DFT results

Zn$_{5}$Cd [P$\bar{6}$2m, no. 189] / MS1 / density of states within about 0.2 eV of the Fermi level: 0.313 states/eV per atom
chalcopyrite AgGaSe2 [I-42d], +2.25% shear strain between [001] and [110] / r²SCAN50 / calculated smallest direct gap: 3.875 eV / median energy of the optical transitions: 8.470 eV; vs expt.: unstrained AgGaSe2 (chalcopyrite, I-42d): band gap 1.82 eV
C$_{6}$H$_{6}$N$_{2}$O$_{2}$ [Pna2$_{1}$, no. 33], at p = 2 GPa / HSE06+D3 (remark: without LO-TO splitting) / highest zone-center phonon: 3490 cm⁻¹
AgZrSc$_{4}$ [P4/mmm, no. 123] / r²SCAN / volume: 23.1 Å³ per atom
HgPbSe$_{2}$ [I$\bar{4}$2d, no. 122] / DFT-LDA / hole mass (harmonic mean over directions): 0.815 m_e
ordered Si$_{2.5}$Sn$_{1.5}$C [Cm, no. 8], +2% axial strain in the [010] direction / GGA-PBEsol / volume: 18.7 Å³ per atom
Co$_{3}$RuGeSi$_{3}$ [R3, no. 146], -1% (0001) biaxial strain / GGA-PBEsol / density of states within about 0.2 eV of the Fermi level: 0.588 states/eV per atom / spin polarisation near the Fermi level: -36.94 % / largest spin moment on one atom: 0.275 μB / energy relative to the unstrained cell: 2.707 meV/atom / mean in-plane stress, positive in tension: -3.915 GPa
Hg$_{3}$Cd$_{3}$S$_{4}$Te$_{2}$ [P3m1, no. 156] / MACE-MPA-0 (machine-learned potential) / elastic constant C44: 12.46 GPa / Poisson's ratio (Hill average): 0.354 / longitudinal speed of sound in a polycrystal: 3.100 km/s / transverse speed of sound in a polycrystal: 1.473 km/s / elastic Debye temperature: 158.9 K